Computed values

LAK on r²SCAN geometries predicts that amorphous indium gallium zinc oxide with an atomic ratio of In:Ga:Zn = 1:3:6 (pristine) (remark: such values missed their lab check; a learned potential made the glass) has a maximum mean magnitude of the ⁶⁷Zn nuclear quadrupole coupling constant C_Q over 8 quenched samples of 25.0 MHz, a 1σ variation of the mean ⁶⁷Zn C_Q magnitude across 8 quenched samples of 1.4 MHz, an average magnitude of the ⁷¹Ga quadrupole coupling constant C_Q, mean of 8 quenched samples of 16.2 MHz, an average magnitude of the ⁷¹Ga quadrupole coupling constant C_Q, minimum of 8 quenched samples of 14.1 MHz, a mean size of the quadrupole coupling C_Q of ⁷¹Ga, highest of 8 quenched samples of 19.0 MHz and a 1σ dispersion of the mean absolute C_Q(⁷¹Ga) over 8 quenched samples of 2.0 MHz.
r2SCAN gives the 54 Zn atoms in amorphous In-Zn mixed oxide with a molar In-to-Zn ratio of 1:3 (melt-quench model no. 5, without defects) (remark: such values missed their lab check; a learned potential made the glass) an overall mean magnitude of the ⁶⁷Zn NMR quadrupolar coupling C_Q of 20.5 MHz, a mean absolute value of C_Q (e²qQ/h) for ⁶⁷Zn in the 49 ZnO4 polyhedra of 21.2 MHz and a mean absolute value of C_Q (e²qQ/h) for ⁶⁷Zn in the 4 ZnO5 polyhedra of 13.5 MHz.